crystal  symmetry  case  theory  result
Dy5Ru2Bi  I4/mcm, tetragonal  -  r²SCAN  principal plasma energy ratio ħω_p,mid/ħω_p,max 1; flat-surface solar absorptance 44 %; light transmittance τ_v of a layer of thickness 10 nm under daylight illumination 23 %; localised surface plasmon Q factor (−ε_1/ε_2) for 633 nm light 0.00; spectral reflectance at 633 nm 54 %; reflectance contrast between polarisations at 633 nm 6 points
SrZnOTe  Cmcm, orthorhombic  -  TASK  excess of the minimum direct energy gap over E_g (DFT, TASK functional) 0.07 eV
Zr2Be2Tl  P4/mbm, tetragonal  -  r²SCAN  atomic volume 16.8 Å³/atom
Li3Cu2Al4  P-3m1, trigonal  -  r²SCAN  heat of formation -0.24 eV/atom
Si2BP  I-42d  -  r2SCAN's bands fitted to HSE06's (with spin-orbit coupling)  E_g used (HSE06+SOC) 0.93 eV
Zr2Ir  I4/mcm  (301) surface  r²SCAN  surface energy σ 2.04 J/m2
BiFe(BO3)2  R-3  -  r2SCAN+U  modulus of rigidity 68 GPa; Young's modulus (Y) 178 GPa
Cs2SiSe2S  C2/m  (11-1) surface  r2SCAN+rVV10  surface energy σ 0.22 J/m2